Computed values

Crystal	Case	Method	Remark	Result
thermal ALD of Ru on Ru(0001) from Ru(acac)3, then O2, then NH3	doses: 10 Pa for 2 s then 100 Pa for 10 s then 100 Pa for 10 s, with 5 s purges, acac: acetylacetonate	a mean-field microkinetic model on rev-vdW-DF2 (worse than guessing on published processes)	this model missed its lab check; the model has no sink for the precursor's carbon, so any that stays limits growth; self-limited growth	net Ru atom uptake per ALD cycle at 200 °C 1.3 atoms/nm²; net Ru atom uptake per ALD cycle at 300 °C 1.5 atoms/nm²; net Ru atom uptake per ALD cycle at 400 °C 1.5 atoms/nm²
thermal ALD growth of RuSi by alternating exposure of Ru/Si-terminated CsCl-type RuSi(110) to RuH2(PF3)4 and then SiH3Cl	doses: 10 Pa for 2 s then 100 Pa for 10 s, with 5 s purges	a mean-field microkinetic model on r²SCAN+rVV10//rev-vdW-DF2 (worse than guessing on published processes)	this model missed its lab check; growth from the precursor alone may be false; some by-products' volatility is assumed; saturation is unsure, as dense layers rebuild the surface; unlimited, CVD-like growth from an endless supply of gas, off the film's composition, with solid RuP favoured	net Ru atom uptake per ALD cycle at 300 °C 1.6 atoms/nm²; net Si atom uptake per ALD cycle at 300 °C 0.00 atoms/nm²